{"compound": "a-Ga2O3", "system": "Ga atom (neighbours O at 1.82, 1.83, 1.89 and 1.93 Å; nearest metal Ga at 3.08 Å; 2.25 Å from the defect) at interstitial H (charge 0; as H on metal; nearest metals Ga at 1.8 Å, Ga at 2.2 Å, Ga at 2.6 Å, Ga at 2.8 Å and Ga at 3.4 Å)", "method": "LAK on r²SCAN geometries", "remark": "a learned potential made the glass; this form is never the stable one in HSE06", "net s spin on the atom (in its PAW sphere) [electrons]": -0.006, "net p spin on the atom (in its PAW sphere) [electrons]": -0.009, "net d spin on the atom (in its PAW sphere) [electrons]": 0.000}